{"compound": "TiTaSnTe6", "space_group": "P3m1", "system": "at 4 GPa", "method": "MS2", "D(E) averaged from about 0.2 eV below to about 0.2 eV above EF [states/eV per atom]": 0.540}
{"compound": "LaHg2", "space_group": "P6/mmm", "method": "DFT-LDA", "D(E) averaged from about 0.2 eV below to about 0.2 eV above EF [states/eV per atom]": 0.673}
{"compound": "rhombohedral Ru2Ir2Co", "space_group": "R3m", "system": "+4.5% uniaxial strain along [0001], other dimensions held", "method": "GGA-PBEsol", "D(E) averaged from about 0.2 eV below to about 0.2 eV above EF [states/eV per atom]": 1.164, "spin polarization near the Fermi level [%]": -11.65, "max. atomic spin moment ms [μ_B]": 1.562, "total energy per atom referenced to zero strain [meV atom⁻¹]": 46.95, "longitudinal stress in uniaxial tension (+) or compression (−) [GPa]": 23.93}
{"compound": "cubic KLaZrRuO6", "space_group": "F-43m", "method": "GGA-PBEsol", "D(E) averaged from about 0.2 eV below to about 0.2 eV above EF [states/eV per atom]": 0.268, "spin polarization near the Fermi level [%]": -69.57, "max. atomic spin moment ms [μ_B]": 1.363}
{"compound": "delta-Pd2Al3", "space_group": "P-3m1", "method": "r²SCAN", "D(E) averaged from about 0.2 eV below to about 0.2 eV above EF [states/eV per atom]": 0.212}
{"compound": "hexagonal TaMoSe2Te2", "space_group": "P-6m2", "method": "r²SCAN", "D(E) averaged from about 0.2 eV below to about 0.2 eV above EF [states/eV per atom]": 0.545}
{"compound": "monoclinic TaNb3VN5", "space_group": "Cm", "system": "-3.6% biaxial strain in the (001) plane", "method": "r²SCAN", "D(E) averaged from about 0.2 eV below to about 0.2 eV above EF [states/eV per atom]": 0.104, "total energy per atom referenced to zero strain [meV atom⁻¹]": 66.33, "mean biaxial stress (tension positive) [GPa]": -29.69}
{"compound": "tetragonal NbZr2O6", "space_group": "I4/mmm", "method": "LAK", "D(E) averaged from about 0.2 eV below to about 0.2 eV above EF [states/eV per atom]": 0.533}
{"compound": "orthorhombic Mg3CO", "space_group": "Cmme", "method": "GGA-PBE", "D(E) averaged from about 0.2 eV below to about 0.2 eV above EF [states/eV per atom]": 0.068}
{"compound": "TaWS4", "system": "atomically thin sheet, +1.5% biaxial strain in its plane", "method": "GGA-PBE", "D(E) averaged from about 0.2 eV below to about 0.2 eV above EF [states/eV per atom]": 0.382}
{"compound": "orthorhombic TiHfSiGe", "space_group": "Pmmm", "method": "WC", "D(E) averaged from about 0.2 eV below to about 0.2 eV above EF [states/eV per atom]": 0.529}
{"compound": "Pt3SeS5", "space_group": "P3m1", "method": "rev-vdW-DF2", "D(E) averaged from about 0.2 eV below to about 0.2 eV above EF [states/eV per atom]": 0.055}